Calculated properties

(110) tetragonal CaLa₄Ag₅ surface (P4/mmm), t_film = 10.5 Å by BEEF-vdW → density of states within about 0.2 eV of the Fermi level 1.137 states/eV per atom
tetragonal CsRbK₂Na₄Se₄ (I4mm) by vdW-DF3-opt2 → formation energy -1.14 eV per atom
(101) tetragonal Rb₂TeCl₂Br₄ surface (I4/m), t_film = 6.1 Å by HSE06 → calculated smallest direct gap 3.370 eV
(11-20) rhombohedral RuNi₂Cu surface (R3m), t_film = 6.4 Å by GAM (remark: doubtful) → magnetic moment 0.55 μB per atom